Within r²SCAN, on the structure from r²SCAN, of the electrons alone, at long wavelengths, potassium hexatitanate (K2Ti6O13) (C2/m) is found to have a refractive index from the r2SCAN meta-GGA of 1.993 and a r2SCAN birefringence of 0.392.
Na2(H2O2)2(O2) (C2/m) was studied in r²SCAN, on the structure from HSE06, of the electrons alone, at long wavelengths, where its refractive index from the r2SCAN meta-GGA equals 1.392 and its r2SCAN birefringence equals 0.032.
PbBiO2I (Cmcm) was studied in r²SCAN, on the structure from HSE06, of the electrons alone, at long wavelengths, where its refractive index from the r2SCAN meta-GGA equals 2.482 and its r2SCAN birefringence equals 0.161.
BiSI (Pmmn) was studied in r²SCAN, on the structure from r²SCAN+D4, of the electrons alone, where its refractive index from the r2SCAN meta-GGA equals 2.927 and its r2SCAN birefringence equals 0.936.
NaBP2O7 (Aem2) was studied in r²SCAN, on the structure from r²SCAN+rVV10, of the electrons alone, at long wavelengths, where its refractive index from the r2SCAN meta-GGA equals 1.459 and its r2SCAN birefringence equals 0.022.
Mg2GeAs2 (Cm) was studied in r²SCAN, on the structure from HSE06, of the electrons alone, at long wavelengths, where its refractive index from the r2SCAN meta-GGA equals 4.138 and its r2SCAN birefringence equals 0.630.
Within r²SCAN, on the structure from r²SCAN+rVV10, of the electrons alone, at long wavelengths, NaPF6 (P1) is found to have a refractive index from the r2SCAN meta-GGA of 1.276 and a r2SCAN birefringence of 0.014.
Cs2TiW3O12 (R-3m) was studied in r²SCAN, on the structure from HSE06, of the electrons alone, at long wavelengths, where its refractive index from the r2SCAN meta-GGA equals 2.310 and its r2SCAN birefringence equals 0.002.